compound	case	functional	remark	result
interstitial H near the interface of Si3N4 with Al0.25Ga0.75N of either polarity	Al0.25Ga0.75N side of interface 2, 2.0 Å in, N face (000-1) against Si3N4, bonds to 1 N when q = +1, to 3 Al when q = -1	r2SCAN	one site in one model; one charge is only metastable; the same calculation in HSE06 missed its lab check	+1/0 trap level above the Al0.25Ga0.75N valence band edge 3.75 eV
Ga dangling bond with three N back-bonds plus an added Cl atom near the interface between SiO2 and the polar faces of Al0.25Ga0.75N	Al0.25Ga0.75N side of interface 1 with SiO2 (Al0.25Ga0.75N(0001), metal polarity), distance 0.6 Å	HISS	one site in one model; one charge is only metastable; a lower structure may be missing; the passivant also bonds to other atoms; the passivant doesn't stay bonded at the defect; the defect moves or rebonds away from this site; a nearby site is lower; a lower state of another sort isn't counted; the same calculation in HSE06 missed its lab check	0/-1 trap level above the Al0.25Ga0.75N valence band edge 4.82 eV; 0/-2 trap level above the Al0.25Ga0.75N valence band edge 4.66 eV
missing Al atom near the interface of an Al2O3 film on Al0.25Ga0.75N(0001)	3.4 Å into the Al0.25Ga0.75N from interface 1 (Ga-face (0001) Al0.25Ga0.75N against Al2O3), site bonded to 4 N	HISS	one site in one model; a metastable level in HSE06; the defect moves or rebonds away from this site; the same calculation in HSE06 missed its lab check	+3/+2 trap level above the Al0.25Ga0.75N valence band edge 1.16 eV